Ir2MgPr2 [Immm] by DFT-r2SCAN -> ρ 10.11 g/cm3, E_compound − E_competing phases 0 meV atom⁻¹, total DOS at the Fermi energy 0.64 per eV per atom